DFT results

Q: What does r2SCAN give for a Zn atom (bonded to 4 O and 1 H; to 4 O without the defect; 1.79 Å from the defect) at an O vacancy holding one H (charge +1; as H on metal; the missing O was bonded to 1 Ga and 2 Zn; nearest metals Ga at 1.7 Å, Zn at 1.8 Å, Zn at 2.4 Å, Zn at 3.3 Å and Zn at 3.4 Å) in low-density non-crystalline InGaZnO4 (mass density 5.53 g/cm³) (remark: not checked against measurements; a learned potential made the glass; without the cell's charged background, about 0.2 eV higher per unit of positive charge; with the core hole its sign may differ)?
A: The initial-state Zn 1s binding-energy shift (relative to its element's mean in the defect-free film) is 0.74 eV and the initial-state Zn 1s binding-energy shift (relative to the same atom without the defect) is 0.45 eV.